First-principles data

crystal; space group; case; theory; remark; result
GeHf₂O₈Si; I-4, no. 82; Ta incorporated on the Hf sublattice (Ta_Hf) (site 2 of 2), 1 of 4 replaced; DFT (LDA); -; "total spin magnetic moment of the cell 1 Bohr magnetons; max. atomic spin moment m_s 0.661 Bohr magnetons"
As₂LaPd₂; I4/mmm, no. 139; neutral antisite Pd on the La sublattice (Pd_La), 25-atom host supercell, chemical potentials taken from the elemental phases; DFT-PBE; -; E_f 3.94 eV
PbS₃SeSn₃; P4/mmm, no. 123; -; vdW-DF2; -; ΔH_f -0.68 eV/atom
Al₆Ga₂NP₇; Cm, no. 8; -; DFT-PBEsol; -; hole eff. mass (directional harmonic avg.) 0.482 m_e
BiC₂Nb; R3m, no. 160; 2D slab, 1L nanosheet; PBE+D3(BJ); -; ΔH_f 0.85 eV/atom
B₂CoFe; I-4m2, no. 119; (100) surface, 5.8 Å slab; DFT-r2SCAN; -; net magnetization 0.61 μB per atom
Ba2HfTaO6; P4/mmm; -; MACE-MPA-0 (machine-learned potential); -; ΔH_f -3.25 eV/atom
2H-LaBr2; P63/mmc; sheet, 1 layer; PBE+D3(BJ); -; near-Fermi-level density of states (DOS, window half-width ≈ 0.2 eV) 1.482 states/eV per atom
AlBN2; -; (11-20) film, about 7 Å thick ({110} on the underlying cubic axes); HSE03; -; computed energy gap 3.03 eV
Ge₁₀SiSn; Pm, no. 6; neutral Ge vacancy (V_Ge) (site 10 of 10), 24-atom host supercell, chemical potentials taken from the elemental phases; SevenNet-0 (machine-learned potential); -; E_f 0.91 eV
AsCrS₄; -; 2D slab; LAK; "not the ground state; doubtful: it includes the strain energy of another functional's geometry"; ΔH_f -0.46 eV/atom
L12-ordered CuPt₃; -; -; revPBE; -; V/N 15.0 Å³ per atom